DFT results

[DFT-r2SCAN] Mg4IrIn [C2/c], 193Ir Mössbauer spectrum: electric quadrupole splitting at the iridium nucleus = -5.87 mm/s, EFG tensor eigenvalue Vzz for Ir = -38.0 ×10²¹ V/m², ηQ(Ir) = 0.12
[DFT-r2SCAN] IrNi2Sc8 [C2/m, No. 12], iridium-193 Mössbauer spectra: electric quadrupole splitting at the iridium nucleus = 2.29 mm/s, EFG tensor eigenvalue Vzz for Ir = 14.0 ×10²¹ V/m², ηQ(Ir) = 0.61
[r2SCAN+rVV10] AuF5Hg [P-1, No. 2], gold-197 Mössbauer spectra: electric quadrupole splitting at the gold nucleus = -1.66 mm/s, EFG tensor eigenvalue Vzz for Au = -15.0 ×10²¹ V/m², ηQ(Au) = 0.54
[DFT-r2SCAN] CaIrSnZn [Cmc2_1, No. 36], iridium-193 Mössbauer spectra: electric quadrupole splitting at the iridium nucleus = 2.33 mm/s, EFG tensor eigenvalue Vzz for Ir = 15.0 ×10²¹ V/m², ηQ(Ir) = 0.21
[r2SCAN+rVV10] Rb2AuVS4 [Fddd], 197Au Mössbauer spectrum: electric quadrupole splitting at the gold nucleus = -1.55 mm/s, EFG tensor eigenvalue Vzz for Au = -14.5 ×10²¹ V/m², ηQ(Au) = 0.12
[DFT-r2SCAN] AlIr3Sc2 [P6_3/mmc, No. 194], iridium-193 Mössbauer spectra: electric quadrupole splitting at the iridium nucleus = -5.53 mm/s, EFG tensor eigenvalue Vzz for Ir = -31.9 ×10²¹ V/m², ηQ(Ir) = 0.89
[DFT-r2SCAN] Zr3NiPtAuZn3 [P-6], 197Au Mössbauer spectrum: electric quadrupole splitting at the gold nucleus = 1.86 mm/s, EFG tensor eigenvalue Vzz for Au = 17.6 ×10²¹ V/m², ηQ(Au) = 0.00
[DFT-r2SCAN] CaGeIr [Pnma, No. 62], iridium-193 Mössbauer spectra: electric quadrupole splitting at the iridium nucleus = -1.00 mm/s, EFG tensor eigenvalue Vzz for Ir = -5.89 ×10²¹ V/m², ηQ(Ir) = 0.82